Crystal	Symmetry	Theory	Plasma frequency ω_p [eV]	rms Fermi velocity ⟨v_F²⟩^(1/2) [×10⁵ m/s]	ρ_0λ product [×10⁻¹⁶ Ω m²]	Minimum unscreened plasma frequency [eV]	Maximum Drude plasma frequency [eV]	ρ × λ (best axis) [×10⁻¹⁶ Ω m²]
NiPd2S2	Ibam	r²SCAN	3.30	3.07	14.9	3.07	3.47	12.9
ThNiIn	P-62m	r²SCAN	2.85	3.56	23.3	2.43	3.54	14.7
La5Ni2Au	I4/mcm	r²SCAN	2.37	2.58	25.5	2.33	2.44	25.4
La3SnTe2	Immm	r2SCAN+rVV10	3.20	6.07	29.6	2.98	3.37	27.2